{"formula": "antiparallel bilayer in AbC BaC stacking made of CdI2-type ZnBr2 lying on SnSe2", "case": "stacking notation starts at the bottom, capitals mark anions, common in-plane lattice imposed on the layers", "xc": "r²SCAN+rVV10", "remark": "not checked against measurements; rough, as the fitted sliding curve is poor", "interlayer shear mode frequency in the rigid-layer approximation [cm-1]": 13.4}
{"formula": "Al(N(CH3)2)2(EtCp) adsorbed on Al-terminated Ni2Al3(10-11)", "xc": "rev-vdW-DF2", "remark": "an adsorbate's ring lies on the surface, and has nearly left its metal", "change in zero-point energy upon adsorption [eV]": 0.02, "work function change upon adsorption at one adsorbate per 1.93 nm² [eV]": -0.74, "highest harmonic vibrational frequency of the adsorbate [cm-1]": 3063}
{"formula": "interstitial H near the interface of Al2O3 on In-terminated InP(001)", "case": "0.7 Å into the amorphous Al2O3 from interface 2, the lower cation-terminated (001) face of InP against Al2O3, bonded to 1 O at charge +1, bonded to 1 In at charge -1", "xc": "HSE06", "remark": "one site in one model; a metastable level; the H stays a proton, with its electrons on the stack's own atoms; this method missed its lab check; includes rebonding", "ΔQ between the relaxed geometries of charge states 0 and -1 [amu^½ Å]": 19.5}
{"formula": "amorphous GaZnO_x (Ga/Zn = 1/2)", "case": "O atom (bonded to 4 Zn; 3.81 Å from the defect) at an O vacancy (charge +2; the missing O was bonded to 1 Ga and 2 Zn; nearest metals Zn at 2.4 Å, Ga at 2.4 Å, Zn at 3.0 Å, Zn at 3.2 Å and Zn at 3.5 Å)", "xc": "HSE06 on r²SCAN geometries", "remark": "such values missed their lab check; a learned potential made the glass", "¹⁷O QCC (C_Q) [MHz]": 4.62}
{"formula": "TiN(001)/amorphous SiO2/TiN(001) with an excess of 1.7 O atoms nm⁻²", "case": "Si atom (bonded to 3 O at 1.66 to 1.74 Å and 1 Ti at 2.78 Å; 1.2 Å from the defect's centre; 2.6 Å into the amorphous SiO2 from the electrode's outer plane) at an O vacancy (1.9 Å into the amorphous SiO2 from the electrode's outer plane) in a stack", "xc": "PBEsol ΔSCF on r²SCAN geometries", "remark": "atoms' shifts narrowly missed their lab check; one small model of the interface; the frozen core made Si's shifts 12% too large in test molecules", "ΔEB(Si 2p) relative to the same atom in the defect-free system [eV]": -1.29, "initial-state component of the Si 2p CLS vs. the same atom in the defect-free cell [eV]": -0.52, "final-state relaxation contribution to the Si 2p BE shift vs. the same atom with no defect [eV]": -0.77}
{"formula": "amorphous InGaO_x (In/Ga = 1/2)", "case": "12 O atoms (those within 4 Å of the defect) at an O vacancy (charge 0; the missing O was bonded to 3 Ga; nearest metals Ga at 1.5 Å, Ga at 1.6 Å, Ga at 2.6 Å, In at 3.1 Å and Ga at 3.4 Å)", "xc": "r2SCAN", "remark": "not checked against measurements; a learned potential made the glass", "mean initial-state ΔEB(O 1s) relative to the same atoms with no defect [eV]": -0.24}
{"formula": "amorphous In-Ga-Zn oxide (In:Ga:Zn = 2:1:2)", "case": "Ga atom (bonded to 4 O; 3.86 Å from the defect) at interstitial H (charge -1; as a hydroxyl; nearest metals Ga at 2.3 Å, Zn at 2.4 Å, In at 2.9 Å, Zn at 3.1 Å and In at 3.3 Å)", "xc": "r2SCAN", "remark": "such values missed their lab check; a learned potential made the glass; the structure isn't a minimum in HSE06; metals trap two of the electrons, and in HSE06 such forms are almost never as stable as charge +1; includes a lasting rearrangement of the glass", "⁷¹Ga NMR quadrupolar coupling parameter C_Q [MHz]": -21.2, "quadrupolar asymmetry parameter ηQ": 0.17}
{"formula": "interstitial H defect in the near-interface region of a SiO2/4H-SiC(1-100) stack", "case": "amorphous SiO2 layer, 1.8 Å away from interface 2, bonded to 1 oxygen when the charge is +1 and to 1 carbon when it is -1", "xc": "HSE06", "remark": "one site in one model", "spin-only total magnetic moment of the supercell, charge state +1 [μB]": 0.00, "H–O bond length, the shortest bond of the H atom, in charge state +1 [Å]": 1.021, "Q(H) from IAO analysis, charge state +1 [e]": 0.39}
{"formula": "(2×1) Si(100) with one chlorine atom chemisorbed on each atom of the surface dimers", "case": "etch step (*Si)2(*SiCl)CCl → the surface without it + CCl2(g) (CCl2 leaving, with its neighbour's Cl; C in place of the reacting Si atom), periodic slab with a lateral area of 1.18 nm²", "xc": "r²SCAN+rVV10", "remark": "this method missed its lab check on barriers; a spin crossing wasn't calculated; for the first to leave a perfect terrace; the products lie above the transition state; the saddle covers only part of the step", "activation energy Ea [eV]": 5.01}
{"formula": "hydroxylated monoclinic HfO2(-111) slab carrying 2.3 terminal OH groups, 2.3 bridging OH groups and 2.3 H2O molecules per square nanometer of surface", "case": "O atom (in C5H7O2; bonded to C, and to Hf of the surface) of reacted acetylacetone (enol) (split into C5H7O2 (on Hf) and H (on O)), adsorption density 0.76 nm⁻²", "xc": "PBEsol ΔSCF on r²SCAN+rVV10 geometries", "remark": "its lab check passed, but had no case like this; other products may be lower", "O 1s BE (vs. E_vac of the adsorbate-free surface, one-point calibration to experiment) [eV]": 536.45, "binding energy offset of the oxygen 1s photoemission peak from the substrate's own peak [eV]": 1.56}
{"formula": "reaction Ir(MeCp)(chd)* → Ir(cyclo[C(CH2)CHCHCHCH])(chd)* + H* on Ir(111) precovered with 5.6 CO per nm²", "case": "1.61 nm² cell, chd: 1,3-cyclohexadiene", "xc": "RPBE//rev-vdW-DF2", "remark": "any barrier to entering the layer is left out", "apparent activation energy relative to the gas-phase reactant [eV]": 1.86}
{"formula": "SiC", "sg": "F-43m", "case": "Cr on Si's site at the Si core of the Lomer edge dislocation, Burgers vector 1/2⟨110⟩, line along ⟨110⟩, glide plane (001), core structure: 5/7 ring, one defect per 12.3 Å of line", "xc": "HSE06 on r²SCAN geometries", "remark": "the same calculation in r2SCAN missed its lab check in Si; the crystal between the cell's cores is strongly sheared", "dislocation binding energy of the defect with charge 0, positive if attractive [eV]": 0.74}
{"formula": "F at an interstitial site in a-Ga2O3", "case": "site where it relaxes to a fluoride ion in charge state -1, F coordinated to two Ga atoms at 1.89 and 1.97 Å, EF at the CBM, relative to ½F2", "xc": "HSE06 (relaxed in HSE06)", "remark": "a learned potential made the glass; not checked against measurements; one site in one model", "formation energy in charge state -1 [eV]": -4.02}
{"formula": "MoSi2", "sg": "I4/mmm", "case": "interstitial Pd", "xc": "PBEsol on r²SCAN geometries", "remark": "not checked against measurements; may not be converged with the cell's size", "dissolution energy of Pd, referenced to bulk Pd [eV]": 4.02}
{"formula": "hydroxylated α-Al2O3(0001), with 15.3 bridging OH per nm²", "case": "O atom (in CH3AlClO3; bonded to O and C; accepting an H bond from O) of the adsorbed product of the step O-AlMeCl* + O3 → O-AlCl(CH2-OOOH)* (earlier: AlMe2Cl monomer binds at O-H and loses Me as CH4), coverage 0.73 per nm²", "xc": "r²SCAN on r²SCAN+rVV10 geometries", "remark": "the product may have lower forms", "ground-state q_Bader(O) [e]": -0.55, "net Bader charge of the core-ionized oxygen atom, core-hole charge included [e]": -0.31, "change in adsorbate Bader electron population from the ground state to the core-hole state (overestimates electron transfer)": 0.12}
{"formula": "bare Cu(100)", "case": "surface Cu atom (bonded to 8 Cu, and to Hf of the adsorbate; 0.3 Å below the adsorbate-free surface's top heavy atom) beside intact adsorbed HfCl4, coverage 0.99 per nm²", "xc": "PBEsol ΔSCF on r²SCAN+rVV10 geometries", "remark": "its lab check passed, but had no case like this", "Cu 2p3/2 binding energy (referenced to the Fermi level, calibrated to one measured line) [eV]": 933.26, "binding energy offset of the copper 2p3/2 photoemission peak from the substrate's own peak [eV]": 0.45}